Computed values

r²SCAN+D3 predicts that As2Te3 (arsenic telluride) (space group No. 11) has a calculated isolated monolayer bandgap of 0.88 eV.